Calculated properties

Formula & Space group & Case & Functional & Result \\
\hline
Rb$_{2}$Pd$_{3}$Se$_{4}$ & Fddd, orthorhombic & N-for-Se substitution & r²SCAN+rVV10 with HSE06 band edges & number of unpaired electrons per defect of charge +1 0.00; number of unpaired electrons per defect of charge 0 1; number of unpaired electrons per defect of charge -1 0.00 \\
Rb$_{2}$AgNbS$_{4}$ & Fddd, orthorhombic & H at an interstitial site & r²SCAN+rVV10 with HSE06 band edges & E(0/1+) - E$_{VBM}$ 1.82 eV; E$_{CBM}$ - E(0/1+) 1.31 eV; E(1-/0) - E$_{VBM}$ 2.08 eV; E$_{CBM}$ - E(1-/0) 1.05 eV \\
W(PO4)F & C2/c & (110) surface, ending in half a plane of W over F & r²SCAN+U & energy of the lowest unoccupied surface state below the CBM 0.24 eV; scalar surface stress ½ Tr f (positive if tensile) 0.2 N/m \\
ThRhSn & P-62m, hexagonal & (11-21) surface, outermost layer 2 Rh, subsurface 2 Th and, on the other side, outermost layer RhSn, subsurface Th & DFT-r2SCAN & average surface energy of the two slab faces 1.20 J m⁻²; mean tensile surface stress averaged over in-plane directions 1.8 N/m \\